{"compound": "HgAu2SiSe4", "space_group": "I-42m, #121", "method": "vdW-DF2", "wavenumber of the lowest-lying optical phonon at the Brillouin zone centre (negative if imaginary) [cm⁻¹]": -28.81}
{"compound": "calcium strontium niobium oxide (Ca3SrNb2O9)", "space_group": "P-3m1, #164", "method": "AM05", "remark": "doubtful: it includes the strain energy of another functional's geometry", "E_form [eV per atom]": -2.9}
{"compound": "Cs2NaYbCl6", "space_group": "Fm-3m", "system": "-1.2% biaxial strain in the (001) plane", "method": "r²SCAN", "conduction-band effective mass [m0]": 1.16}
{"compound": "intermetallic TaAg5Zn4", "space_group": "P4/mmm, #123", "method": "r²SCAN", "electronic density of states near the Fermi level (within about 0.2 eV) [states/eV per atom]": 0.353}
{"compound": "α-Ta3Ge", "system": "+3% (001) biaxial strain", "method": "r²SCAN", "strain perpendicular to the (001) plane [%]": -1.922}
{"compound": "intermetallic TiAu3", "space_group": "Pm-3m, #221", "method": "EAM (force field)", "remark": "without LO-TO splitting", "highest Γ-point phonon frequency [cm⁻¹]": 189}
{"compound": "intermetallic Ni5In2Pb", "space_group": "I4/mmm, #139", "method": "PET-OMat-S (machine-learned potential)", "G_H [GPa]": 31.15, "Hill-averaged Young's modulus [GPa]": 86.31, "C11 [GPa]": 134.0, "C12 [GPa]": 122.9, "C13 [GPa]": 116.5, "C33 [GPa]": 152.2}
{"compound": "Ag2YAsO4", "space_group": "P2/m", "method": "r²SCAN", "strong-absorption edge at α = 10 × 10⁴ cm⁻¹ [eV]": 1.959, "reflectance (589 nm) [%]": 32.90, "index of refraction at 589 nm": 3.321, "Im(ñ) at 589 nm": 1.061, "index of refraction at 193 nm": 1.870, "Im(ñ) at 193 nm": 1.426}